DFT results

Within DFT (PBEsol), tetragonal InN3ScY (space group I4mm) is found to have an energy of formation of -1.22 eV/atom.

Within r2SCAN meta-GGA, Ba3Ti2O7 (space group Fmm2) (at 5 GPa) is found to have a theoretical smallest direct gap of 2.530 eV.

Within HSE06 hybrid DFT, InGaBP3 (space group P3m1) (-3% uniaxial strain along [0001]) is found to have a theoretical band gap of 0.82 eV.

Within DFT (PBEsol), tetragonal Al2LaSb (space group P4/mmm) is found to have a theoretical band gap of 0.00 eV.

triclinic As2GaIn5N4 (space group P1) was studied in DFT (PBEsol), where its bulk modulus equals 102 GPa.

rhombohedral C3Ti2Zr2 (space group R-3m) was studied in r2SCAN meta-GGA, where its density equals 5.588 g/cm³, its mean distance to the nearest neighbour equals 2.190 Å, its lattice constant a equals 3.248 Å, its lattice constant c equals 30.66 Å and its mean distance from the Ti site to its 3 nearest neighbours equals 2.111 Å.

Within DD-RSH-CAM, TlAg2InCl6 (space group R-3) is found to have a theoretical band gap of 5.50 eV.

Within HSE06 hybrid DFT, trigonal K6O2S (space group P-31m) (pressure: 6 GPa) is found to have a volume of 23.5 Å³/atom.

monoclinic Cu2MgSSeSiTe2 (space group Cm) was studied in MS2 (remark: doubtful: it includes the strain energy of another functional's geometry), where its energy of formation equals -0.40 eV/atom.

Within MACE-MPA-0 (machine-learned potential), TaNb2Mn (space group Immm) (on the lattice of HfNb2Mn) is found to have a lowest optical phonon at the zone centre (negative if imaginary) of 112.8 cm⁻¹.

SrPb2Bi (space group P4/mmm) was studied in r2SCAN meta-GGA (remark: without LO-TO splitting), where its top optical phonon equals 121 cm-1.

hexagonal PdSrTe (space group P-6m2) was studied in rev-vdW-DF2, where its lowest optical phonon at the zone centre (negative if imaginary) equals 52.53 cm⁻¹.

Within HSE06+D3(BJ), monoclinic At4La4SSe3 (space group Cm) is found to have a bulk modulus of 29 GPa.

BaTlO6I (space group P312) was studied in DFT (PBEsol), where its elastic constant C33 equals 81.71 GPa, its elastic constant C44 equals 29.88 GPa, its Poisson's ratio (Hill average) equals 0.335, its longitudinal speed of sound in a polycrystal equals 4.274 km/s, its transverse speed of sound in a polycrystal equals 2.130 km/s and its elastic Debye temperature equals 278.9 K.

triclinic CdHg5S2Se4 (space group P1) (-1% (001) biaxial strain) was studied in BLYP, where its theoretical band gap equals 0.00 eV.

Within MS-PBEl, Cd3HgS2Se2 (space group R3m) is found to have a volume of 27.8 Å³/atom.

Cs2SI3ClBr2 (space group Fmm2) was studied in r2SCAN meta-GGA, where its theoretical band gap equals 0.99 eV.

monoclinic Al2In2N3P (space group Cm) (uniaxial [001] strain of +1.5%, laterally clamped) was studied in PET-OMat-S+D3(BJ) (machine-learned potential), where its energy relative to the unstrained cell equals 2.094 meV/atom and its uniaxial stress, positive in tension equals 2.982 GPa.

Within PET-OMat-S (machine-learned potential), Sr3Mg2As4 (space group C2/m) is found to have a volume of 27.0 Å³/atom.

MoHgInF6 (space group P312) was studied in r2SCAN meta-GGA (remark: doubtful: two programs disagree under PBEsol), where its largest spin moment on one atom equals 0.642 μB.

Within SevenNet-0 (machine-learned potential), HfTiRu2 (space group Fm-3m) (-1.2% biaxial strain in the (001) plane) is found to have a lowest optical phonon at the zone centre (negative if imaginary) of 81.77 cm⁻¹.

Within optB88-vdW+U, CrN2 (space group P63/mmc) (remark: without LO-TO splitting) is found to have a top optical phonon of 1152 cm-1.

zinc-blende GaN (space group F-43m) (-2.4% biaxial strain in the (001) plane, other dimensions held) was studied in r2SCAN meta-GGA, where its mean distance to the nearest neighbour equals 1.920 Å, its shortest distance from Ga to its first shell of neighbours equals 1.920 Å and its longest distance from Ga to its first shell of neighbours equals 1.920 Å.

Within M05-2X, trigonal Cd6S3SeTe2 (space group P3m1) is found to have a theoretical smallest direct gap of 2.938 eV.